Computed values

According to LAK on r2SCAN geometries, a Zn atom (neighbours O at 2.02 and 2.09 Å; H at 1.63 and 1.70 Å; nearest metal Ga at 3.08 Å; 1.54 Å from the defect) at an O vacancy holding two H (charge 0; as two H on metals; the missing O was bonded to 1 Ga and 2 Zn; nearest metals Zn at 1.5 Å, Zn at 2.7 Å, Zn at 2.8 Å, Zn at 3.5 Å and Ga at 3.5 Å) in a-InGaZnO4 (remark: such values missed their lab check; a learned potential made the glass; the structure isn't a minimum in HSE06; includes a lasting rearrangement of the glass) has a ⁶⁷Zn quadrupole coupling C_Q (eQV_zz/h) of 14.0 MHz and an asymmetry parameter η of the electric field gradient tensor of 0.06.

According to PBEsol ΔSCF on r2SCAN+rVV10 geometries, a C atom (in a molecule with no bond to the surface; bonded to 3 H and Si; one of 3 alike) of intact adsorbed SiMe3(NEt2) on (101) surface of α-cristobalite SiO2 with a single-silanol density of 4.9 nm⁻² (adsorption density 0.61 nm⁻²) (remark: its lab check passed, but had no case like this) has a BE(C 1s) relative to E_vac of the surface prior to adsorption (single-line experimental calibration) of 289.49 eV.